First-principles data

compound; space group; functional; lowest optical phonon at the zone centre (negative if imaginary) [cm⁻¹]
Hf2Au3; I4/mmm; PET-OMat-S (machine-learned potential); 29.60
ordered BiSbS0.5Te2.5; P2/m; PET-OMat-S+D3(BJ) (machine-learned potential); 38.12
WPd5Cu4; P4/mmm; PET-MAD-S 1.6 (machine-learned potential); 50.33
SrCa3Cu4; P3m1; GGA-PBEsol; 25.63
TiMnRhGe; F-43m; PET-OMat-S (machine-learned potential); 206.6
Y6Bi3TeSe2; C2/m; PET-OMat-S (machine-learned potential); 47.38
Ca2CuFeO3Se; P4/nmm; GGA-PBEsol; 35.00
IrRh3Cu3; P63/m; GGA-PBEsol; 112.0
NbCrTe5; P21/m; r²SCAN; 32.94
Ca2MnI6; R-3; rVV10; 39.48
ordered Ga0.2Al0.8As0.6Sb0.4; I-4m2; GGA-PBEsol; 52.35
Y2Co3Ge; P63/mmc; PET-OMat-S (machine-learned potential); 72.87
B5P2AsSb2; C2; PET-MAD-S 1.6 (machine-learned potential); 162.3
RaFAt; P4/nmm; GGA-PBEsol; 47.89
Y2IrSi; Amm2; GGA-PBEsol; 91.93
BaSn5Te6; C2/m; GGA-PBEsol; 22.44
Sc5ZrRh6; Cmmm; PET-OMAD-S (machine-learned potential); 106.2
FeNbGe2; P4/nmm; PET-OMat-S (machine-learned potential); 93.58
LiRaAgAs2; I-4m2; PET-MAD-S 1.6 (machine-learned potential); 41.95
MnPt5Ni6; Cmmm; GGA-PBEsol; 87.28
Sc4Rh2CoPd; R-3m; GGA-PBEsol; 106.2
HfRuCoAl; F-43m; MACE-MPA-0 (machine-learned potential); 173.1
Pd5Au; Cmmm; PET-OMat-S (machine-learned potential); 101.9
Rh6CuAl5; Cmmm; GGA-PBEsol; 111.7
SrPdSb; I41md; GGA-PBEsol; 62.17
La2GeS5; Pbam; GGA-PBEsol; 57.27
WSnS4; Cm; rVV10; 44.99
Hf4InC2Sb; P-6m2; GGA-PBEsol; 52.41
MgZrPtAg; F-43m; EAM (force field); 110.1
AuInBi; R-3m; GGA-PBEsol; 36.47
MoCS; Cmc21; PET-OMat-S (machine-learned potential); 203.5
SrAu2AgGe; Imm2; PET-OMAD-S (machine-learned potential); 38.11